amorphous Al₀.₇Mg₀.₃O₁.₃₅ on top of gallium nitride by r2SCAN with hybrid band edges (remark: a learned potential made the glass; this method failed a lab check: barrier for electrons) → electron barrier 1.98 eV
rhombohedral nickel(II) sulfide (022̄1)/perovskite calcium stannate (010) stack by r2SCAN+rVV10 with HSE06 band edges (remark: this method failed a lab check: a barrier's change between two metals on one substrate) → electron barrier 1.49 eV, hole barrier 2.72 eV